Formula, Case, Method, Remark, "Apparent activation barrier, referenced to the gas-phase reactant [eV]"
HCHO* → HCO* + H* on Rh(111) precovered with 1.3 hfac nm⁻², "1.57 nm² cell, hfac: hexafluoroacetylacetonate", RPBE//rev-vdW-DF2, any barrier to entering the layer is left out, -0.19
decomposition of *HCOOH to *HCO and *OH on CO-modified Ru(0001) (CO coverage 5.9 nm⁻²), simulation cell of 1.02 nm² in the surface plane, optB88-vdW//rev-vdW-DF2, the same calculation in rev-vdW-DF2 missed its lab check on clean surfaces' barriers; any barrier to entering the layer is left out, -0.50
NbI5* → NbI4* + I* on the Si-terminated NbSi2(10-12) surface with 6.5 CH3/nm² preadsorbed, simulation cell of 1.53 nm² in the surface plane, optB88-vdW//rev-vdW-DF2, "the same calculation in rev-vdW-DF2 missed its lab check on clean surfaces' barriers; the barrier may be far too high, as the path may not begin at the reactant's lowest pose; the surface itself rearranges; the layer rearranges into a higher form than its reference, and a lower one may exist; may include a further rebuilding of the surface", 0.90
N2H4* → 2 NH2* on NH-precovered Ir(211) (9.1 NH/nm²), simulation cell of 1.09 nm² in the surface plane, RPBE//rev-vdW-DF2, "the barrier may be too high, as the path starts above the reactants' lowest state; the saddle has no imaginary mode on a rigid slab; the layer rearranges into a higher form than its reference, and a lower one may exist; the barrier may be too low, as DFT didn't follow the whole path; any barrier to entering the layer is left out", 0.94